Formula & Symmetry & System & Method & Remark & Result \\
\hline
(0001) surface of β-Si$_3$N$_4$ covered with NH$_2$ (6.0 nm⁻²) and NH (6.0 nm⁻²) & - & reaction N-H* + Ta(OEt)5 → N-Ta(OEt)4* + EtOH (first ligand exchange), 1.50 nm² cell & HSE06-D3(BJ)//r2SCAN+rVV10 with a ωB97M-V cluster correction & not checked against measurements & E$_{ads}$ before reaction (negative = bound) -1.54 eV; energy of reaction ΔE$_r$ (reactants and products both separated) -0.36 eV; reaction energy ΔE from non-interacting reactants to adsorbed products, desorption not included -0.92 eV; energy change on desorption of the product molecule (adsorbed → gas) 0.56 eV \\
amorphous In-Zn oxide (In:Zn = 5:1) & - & O atom (neighbours In at 2.04 Å (which has 5 O), In at 2.08 Å (5 O), In at 2.20 Å (6 O)), defect-free, quenched sample 5, 1 eV broadening, energy scale calibrated to ZnO's measured peak & r2SCAN with a full core hole & such values missed their lab check; a learned potential made the glass & O K-edge absorption onset at a cross section of 0.25 Mb 531.03 eV; O K-edge XAS centroid (528–548 eV) 538.38 eV; O K-edge XAS peak position (1st of 5 peaks) 533.1 eV; E$_{peak}$ (O K-edge XAS, 2nd of 5 peaks) 537.1 eV; energy of the 3rd of 5 peaks in the O K-edge XAS spectrum 539.2 eV; position of the 4th of 5 absorption peaks at the O K edge 543.8 eV \\
Cu(P(CH3)3)Cp adsorbed on Al-terminated θ-CuAl2(001) precovered with 2.7 CH3CH(CH2)CH3 per nm² & - & 1.83 nm² cell & optB88-vdW//rev-vdW-DF2 & the same calculation in rev-vdW-DF2 missed its lab check on clean surfaces; the search may have missed a lower arrangement of the layer & formation energy (against Cu(P(CH3)3)Cp(g)) -2.09 eV; change in adsorption energy relative to the clean surface (positive = weaker binding) -0.16 eV \\
polar orthorhombic Hf$_{0.5}$Zr$_{0.5}$O$_2$ (space group Pca2₁) & - & (101) film at -3% biaxial strain, one quasi-random Hf16Zr16O64 cell, uniform polarization reversal through the tetragonal structure & HSE06 on r2SCAN+rVV10 geometries & not checked against measurements & ferroelectric switching energy barrier 40.1 meV per formula unit \\
hexagonal La$_2$O$_3$ & - & pair made of an oxygen-site vacancy and hafnium replacing lanthanum, charge -3, spin 1, on the O site with 4 La at a mean 2.39 Å, about Cs symmetry, nucleus: O with 1 Hf at 2.04 Å and 4 La at 2.36 to 3.16 Å, 4.58 Å from the atom with the most spin, mean of 2 alike & r2SCAN on HSE06 geometries & the ground state is unsure; in a test radical the isotropic part was over 25% off the all-electron value & Fermi contact hyperfine coupling a$_{iso}$ of ¹⁷O -2.04 MHz; ¹⁷O anisotropic hfi parameter (A∥ − a)/2 -1.32 MHz \\
zincblende GaAs & #216 & hafnium replacing gallium, neutral, 1 unpaired electron, 1e20 defects/cm³ & HSE06 (partly with r2SCAN force constants) + T-matrix and Boltzmann transport & the same calculation in r2SCAN missed its lab check; leaves out scattering by the defect's spin or reorientation; from a small supercell, whose images affect the defect strongly; the force constants are rough & mean phonon-defect scattering rate at 0.5 THz (mass perturbation only) 0.028 ns⁻¹; mean phonon-defect scattering rate at 1 THz (mass perturbation only) 0.70 ns⁻¹; mean phonon-defect scattering rate at 1.5 THz (mass perturbation only) 12 ns⁻¹; mean phonon-defect scattering rate at 2 THz (mass perturbation only) 63 ns⁻¹; mean phonon-defect scattering rate at 3 THz (mass perturbation only) 22 ns⁻¹; mean phonon-defect scattering rate at 4 THz (mass perturbation only) 6.5 ns⁻¹ \\
diffusion of the Ti self-interstitial along the (101) twin boundary in C54 TiSi2 & - & with a the shortest axis and c the longest & r²SCAN & not checked against measurements & segregation energy relative to the same defect in bulk TiSi$_2$ (negative = favourable) 0.24 eV \\
thermal ALD of Cu on Cu(111) from [Cu(Me-amd)]2, then O2, then H2 & - & doses: 10 Pa for 2 s then 100 Pa for 10 s then 100 Pa for 10 s, with 5 s purges, Me-amd: N,N'-dimethylacetamidinate & a mean-field microkinetic model on RPBE//rev-vdW-DF2 (worse than guessing on published processes) & this model missed its lab check; the precursor already loosens a ligand as it lands; the model has no sink for the precursor's carbon, so any that stays limits growth; saturation is unsure, as dense layers rebuild the surface; no growth of Cu; that may be false, as this functional puts deposition too far uphill & net areal density of Cu atoms added per cycle at 300 °C 0.00 atoms/nm²; net areal density of Cu atoms added per cycle at 400 °C 0.12 atoms/nm² \\
aqueous oxidation of the Si-Si bond of SiH(NH2)2-SiH3 (a cluster model of silicon-rich nitride) by peracetic acid & - & 3 further explicit waters, etchant at 1 mol/L, multistep oxidation & ωB97M-V/SMD//B3LYP-D4 & this method missed its lab check & electronic complexation energy (reactant complex minus separated reactants) -37.4 kJ/mol; electronic energy of the Si–O bond-forming first transition state with respect to the separated reactants -37.6 kJ/mol; electronic energy of the intermediate (IM, adduct) relative to the separated-reactant asymptote -85.5 kJ/mol; electronic energy of the second transition state relative to the separated reactants (2 Si-O bonds form, Si-Si breaks and O-O breaks) -56.5 kJ/mol; electronic energy of the post-reaction complex with respect to the separated reactants -670.5 kJ/mol \\
MgF$_2$ (110) & - & reaction Mg(OH)* + F* → Mg vacancy + MgF(OH)(g) at a top Mg atom (originally bonded to 5 F), 1.58 nm² cell & ωB97M-V//r2SCAN+rVV10 & not checked against measurements & E$_{des}$(etch product) 6.06 eV \\
Ti on Zr's site in amorphous ZrB2 & - & mean over sites & RPBE on r2SCAN geometries & not checked against measurements; a learned potential made the glass; sites were chosen for an easy hop of the host's atom & vacancy binding energy, E$_b$, with a neighbouring Zr vacancy (positive if attractive) -0.10 eV; migration energy for exchange with a neighbouring Zr vacancy 1.33 eV; ΔQ relative to Zr self-diffusion (ΔE$_m$ − E$_b$, vacancy mechanism, E$_b$ > 0 for attraction) 0.10 eV \\
4H-SiC(0001), with one OH on each top Si atom & - & band of the Si-O stretch of O bonded to Hf and Si (mixed with the Si-O stretch of OH bonded to Si; one mode per cell) at the reacting site after the step O-H* + HfCl4 → O-HfCl3* + HCl, 1.0 nm² cell & PBEsol & an idealized termination; the product may have lower forms & band position (harmonic approximation) 966 1/cm \\